First-principles data

Crystal, Space group, Theory, Remark, Heat of formation [eV atom⁻¹], experimental value
GeW, "P2_13, no. 198", DFT-PBEsol, -, 0.05, -
AlAsBiIn, "P3m1, no. 156", SCAN, doubtful: it includes the strain energy of another functional's geometry, -0.16, -
Ge6O, "P-31m, no. 162", MACE-MPA-0 (machine-learned potential), doubtful: it includes the strain energy of another functional's geometry, 0.14, -
ordered Sn0.75Si0.25C, "P-43m, no. 215", SevenNet-l3i5 (machine-learned potential), -, 0.57, -
In2PAs, P-4m2, DFT-PBE, -, -0.23, -
tin monoxide (SnO), "Pmn2_1, no. 31", rev-vdW-DF2, -, -1.37, "SnO (P4/nmm): formation enthalpy = -68.4 kcal/mol (single crystal, 298 K)"
Al2GaIn2P5, "Cm, no. 8", SCAN, doubtful: it includes the strain energy of another functional's geometry, -0.51, -
Ga2N4ScY, "R-3m, no. 166", DFT-PBE, doubtful: it includes the strain energy of another functional's geometry, -1.00, -
In3B3N4P2, P3m1, MACE-MPA-0 (machine-learned potential), doubtful: it includes the strain energy of another functional's geometry, 0.55, -
SnTe4Ti, "P3m1, no. 156", r²SCAN+rVV10, -, -0.45, -
B7CCrNb, "Pm, no. 6", DFT-PBEsol, -, -0.08, -
CoFe3Pt2, "P3m1, no. 156", PET-OMat-S (machine-learned potential), -, 0.02, -